Simulation summary

crystal & case & theory & remark & C_Q(⁷¹Ga) [MHz] \\
\hline
amorphous InGaZnO4 of low density (5.53 g/cm³) & Ga atom (bonded to 4 O; 3.46 Å from the defect) at an O vacancy holding one H (charge +1; as H on metal; the missing O was bonded to 2 In and 1 Zn; nearest metals In at 1.9 Å, In at 2.0 Å, In at 3.2 Å, Zn at 3.4 Å and In at 3.4 Å) & HSE06 on r²SCAN geometries & such values missed their lab check; a learned potential made the glass; includes a lasting rearrangement of the glass & -16.1 \\